Calculated properties

We ran r2SCAN meta-GGA on K6Ni3Sb2P4 (space group Cmcm) and found that its volume is 26.8 Å³ per atom.
We ran HSE06 hybrid DFT on YAuTe2 (space group P3m1) and found that its volume is 30.9 Å³ per atom.
We ran PBE0 on SrCd3O4 (space group R-3c) and found that its net magnetic moment is 0.00 μB per atom.
We ran r²SCAN+U on La5Mo4O16 (space group P1) and found that its largest atomic moment is 1.65 μB, its magnetisation is 0.10 T and its lead of parallel spins over the best other order is -15 meV per magnetic atom.